Simulation summary

Crystal, Symmetry, System, Theory, Result, observed
tetragonal CuAgSe2, P4_2/ncm, -, DFT-r2SCAN, E_f 0.0 eV per atom, -
orthorhombic CuPtTb2, Pmc2_1, -, DFT-r2SCAN, density 10.97 g/cm³; signed distance to the hull of all other phases (positive above) 6 meV per atom; DOS(EF) 0.60 per eV per atom, -
rhombohedral Pt7NiN16, R-3, -, DFT-r2SCAN, E_f 0.3 eV per atom, -
orthorhombic lithium metagermanate, Cmc2_1, (100) face, "HSE06, as a correction to r2SCAN+rVV10", HSE06 ionisation potential (IP) 7.36 eV; HSE06 electron affinity of the most stable surface 1.67 eV, -
orthorhombic BiTlO3, Pnma, -, rev-vdW-DF2, atomic volume 15 A^3/atom, -
defect chalcopyrite zinc gallium selenide, -, -, DFT-HSE06, calculated Eg (direct) 2.52 eV; calculated band gap with SOC 2.37 eV, "band gap 2.2 eV (defect chalcopyrite, 298 K, approximate)"
orthorhombic Sc4TeS2, Cmcm, -, DFT-r2SCAN, magnetic moment 0.0 μ_B/atom, -
orthorhombic AgSbS, Pnma, (100) face, r2SCAN+rVV10, VBM depth below vacuum 4.8 eV, -